With DFT-r2SCAN, we obtain for cleavage through a sheet of interstitial B in the (0001) plane of Ru (P63/mmc) (3.95 B per nm² or 1 per 4 primitive cells of the plane, neutral cell, cut between atomic planes 2.13 Å apart) an unrelaxed E_sep (opening δ = 2.2 Å) of 5.130 J m⁻² and an unrelaxed cleavage energy at full separation of 5.540 J m⁻².

Calculations on brittle cleavage parallel to the (100) crystallographic plane of monoclinic Ga2 O3 (C2/m, monoclinic) (β-gallia-type structure, axes b < c < a, β = 104°, cut between atomic planes 1.83 Å apart, with O outermost on both sides) with DFT-r2SCAN yield an unrelaxed E_sep (opening δ = 1.05 Å) of 1.289 J m⁻², an unrelaxed E_sep (opening δ = 1.4 Å) of 1.509 J m⁻², an unrelaxed E_sep (opening δ = 1.9 Å) of 1.676 J m⁻², an unrelaxed E_sep (opening δ = 2.6 Å) of 1.769 J m⁻², an unrelaxed E_sep (opening δ = 3.6 Å) of 1.805 J m⁻² and an unrelaxed cleavage energy at full separation of 1.817 J m⁻².

With DFT-r2SCAN, we obtain for (111) cleavage through a layer of substitutional Sb on Cu sites in cubic Cu (Fm-3m, cubic) (4.52 Sb per nm² or 1 per 4 primitive cells of the plane, neutral cell, cut between atomic planes 2.06 Å apart) an unrelaxed E_sep (opening δ = 0.25 Å) of 0.187 J m⁻², an unrelaxed E_sep (opening δ = 0.45 Å) of 0.469 J m⁻², an unrelaxed E_sep (opening δ = 0.65 Å) of 0.760 J m⁻², an unrelaxed E_sep (opening δ = 0.9 Å) of 1.083 J m⁻², an unrelaxed E_sep (opening δ = 1.4 Å) of 1.531 J m⁻² and an unrelaxed E_sep (opening δ = 2.2 Å) of 1.849 J m⁻².

With DFT-r2SCAN, we obtain for (111) cleavage through a layer of substitutional Ni on Al sites in cubic Al (Fm-3m, cubic) (3.63 Ni per nm² or 1 per 4 primitive cells of the plane, neutral cell, cut between atomic planes 2.30 Å apart) an unrelaxed E_sep (opening δ = 0.25 Å) of 0.184 J m⁻², an unrelaxed E_sep (opening δ = 0.45 Å) of 0.478 J m⁻², an unrelaxed E_sep (opening δ = 0.5 Å) of 0.557 J m⁻², an unrelaxed E_sep (opening δ = 0.65 Å) of 0.793 J m⁻², an unrelaxed E_sep (opening δ = 0.9 Å) of 1.140 J m⁻² and an unrelaxed E_sep (opening δ = 1.4 Å) of 1.601 J m⁻².